First-principles data

crystal  case  method  bandgap computed using the RPBE functional [eV]  experimental value
γ-Si3N4  compare: structure  RPBE  3.36  band gap 4.8 eV (c (cubic))